First-principles data

cubic AlAs(110)/orthorhombic InI(010) heterointerface; r²SCAN+rVV10 with HSE06 band edges; VBM of AlAs relative to InI: -0.243 eV; CBM of AlAs relative to InI: 0.321 eV
L12 ScRh$_3$(100) deposited on tetragonal ZrO$_2$(001); r²SCAN+rVV10; shortest interatomic distance across the interface: 2.01 Å; interfacial dipole energy: 0.336 eV
tetragonal Sr$_4$As$_2$O(001)/tetragonal Sr$_4$P$_2$O(001) heterointerface; r²SCAN+rVV10 with HSE06 band edges; VBM of Sr$_4$As$_2$O relative to Sr$_4$P$_2$O: 0.327 eV; CBM of Sr$_4$As$_2$O relative to Sr$_4$P$_2$O: 0.170 eV
TiS$_2$ contact to WSi$_2$N$_4$ monolayer; r²SCAN+rVV10; unrelaxed separation energy per unit area: 0.306 J m⁻²; interfacial spacing: 3.31 Å; contact work function: 5.91 eV; vacuum level with the sheet relative to that without it: -0.713 eV
CaThB$_2$N$_4$ (space group R32, no. 155); HSE06 hybrid DFT; theoretical bandgap energy: 3.10 eV
Si$_{0.90625}$Sn$_{0.09375}$–Si$_{0.9375}$Ge$_{0.0625}$ heterointerface, pseudomorphic on Si(001); HSE06 with spin–orbit coupling; CBM of Si$_{0.9375}$Ge$_{0.0625}$ relative to Si$_{0.90625}$Sn$_{0.09375}$: 0.0461 eV; VBM of Si$_{0.90625}$Sn$_{0.09375}$ relative to Si$_{0.9375}$Ge$_{0.0625}$: 0.334 eV; theoretical band gap E$_g$ of Si$_{0.90625}$Sn$_{0.09375}$: 0.693 eV; theoretical band gap E$_g$ of Si$_{0.9375}$Ge$_{0.0625}$: 1.07 eV
monoclinic HfO$_2$(10-1) deposited on wurtz-stannite AgCd$_2$GaS$_4$(110); r²SCAN+rVV10; ideal work of separation: 0.687 J m⁻²; shortest interatomic distance across the interface: 2.30 Å; interfacial dipole energy: -0.298 eV
thortveitite-type indium germanate; HSE06 hybrid DFT; theoretical bandgap energy: 3.86 eV [experiment: band gap 4.43 eV]
trigonal MgBr$_2$(0001)/orthorhombic CsS(101) heterointerface, fit 2; r²SCAN+rVV10 with HSE06 band edges; VBM of MgBr$_2$ relative to CsS: -4.36 eV; CBM of MgBr$_2$ relative to CsS: -1.60 eV
P-62m Yb3Si5(10-10) on Fm-3m Li2S(111); r²SCAN+rVV10 (remark: this method failed a lab check: work of separation); ideal work of separation: 0.852 J m⁻²
monoclinic Nb$_6$C$_5$(11-1) deposited on cubic SrS(100); r²SCAN+rVV10; shortest interatomic distance across the interface: 2.64 Å; interfacial dipole energy: 1.81 eV
L21 Co$_2$FeAl(111) deposited on 4H-CdBr$_2$(0001) [4H polytype]; r²SCAN+rVV10 (remark: this method failed a lab check: work of separation); ideal work of separation: 0.564 J m⁻²
PbFCl-type NdSF(001)/cubic Si(111) heterointerface, fit 4; r²SCAN+rVV10 with HSE06 band edges (remark: 4f levels left out); VBM of NdSF relative to Si: -1.92 eV; CBM of NdSF relative to Si: -0.978 eV
NbW$_9$ (space group P-1, no. 2); r2SCAN meta-GGA; ΔH$_f$: -0.03 eV/atom
Al$_{0.625}$Ga$_{0.375}$N–In$_{0.125}$Ga$_{0.875}$N heterointerface, pseudomorphic on Al$_{0.625}$Ga$_{0.375}$N(0001); HSE06 with spin–orbit coupling; CBM of In$_{0.125}$Ga$_{0.875}$N relative to Al$_{0.625}$Ga$_{0.375}$N: -1.16 eV; theoretical band gap E$_g$ of Al$_{0.625}$Ga$_{0.375}$N: 4.61 eV; theoretical band gap E$_g$ of In$_{0.125}$Ga$_{0.875}$N: 2.73 eV
rock-salt LiF(100) deposited on cubic SrN$_2$O$_6$(100); r²SCAN+rVV10; ideal work of separation: 0.283 J m⁻²; shortest interatomic distance across the interface: 2.06 Å; interfacial dipole energy: -1.03 eV
body-centered tetragonal In(110) deposited on monoclinic ScTaO$_4$(11-1); r²SCAN+rVV10; shortest interatomic distance across the interface: 2.33 Å; interfacial dipole energy: 0.0490 eV
cubic GaP(110)/cubic Y$_2$O$_3$(110) heterointerface; r²SCAN+rVV10 with HSE06 band edges; VBM of GaP relative to Y$_2$O$_3$: 3.05 eV; CBM of GaP relative to Y$_2$O$_3$: -0.417 eV
vertical PbBi$_2$Te$_4$/SnS$_2$ heterostructure of monolayers; r²SCAN+rVV10 with HSE06 band edges (remark: this method failed a lab check: barrier for holes); VBM of SnS$_2$ relative to PbBi$_2$Te$_4$: -1.63 eV
cubic SrF$_2$(111)/trigonal BiPO$_4$(0001) heterointerface; r²SCAN+rVV10 with HSE06 band edges; VBM of SrF$_2$ relative to BiPO$_4$: -1.94 eV; CBM of SrF$_2$ relative to BiPO$_4$: 2.05 eV
P41212 SiO2(101) on Fd-3m Si(111); r²SCAN+rVV10; ideal work of separation: 2.54 J m⁻²; shortest interatomic distance across the interface: 1.65 Å; interfacial dipole energy: 2.44 eV
Hf$_{10}$NiSnSb$_4$ (321) surface (space group I422, no. 97), no spin; r2SCAN meta-GGA; surface energy σ: 1.63 J m⁻²
hexagonal MoS$_2$(0001) deposited on cubic CdTe(111)A, fit 2; r²SCAN+rVV10; ideal work of separation: 0.321 J m⁻²; shortest interatomic distance across the interface: 3.21 Å; interfacial dipole energy: -0.0615 eV
tetragonal MoO$_2$(101) deposited on fcc Pd(111); r²SCAN+rVV10; ideal work of separation: 2.73 J m⁻²; shortest interatomic distance across the interface: 2.16 Å